Simulation summary

r²SCAN+rVV10 predicts that a free-standing (110) film of 4 cation layers cut from non-polar orthorhombic (Pbcn) Hf0.5Zr0.5O2 (indexed on a 5.0 × 5.7 × 5.2 Å cell, Hf and Zr in alternate planes, with 3 H2O taken up on each face per 39 Å² cell) (remark: not checked against measurements; it may have no barrier to the lower form; some molecules are loosely bound and turn easily; sensitive to the arrangement of H; only metastable) has a magnitude of the vacuum-level offset between the two faces of 0.56 eV and a change in ionization potential relative to the bare film (from the bulk VBM, averaged over both surfaces) of 0.25 eV.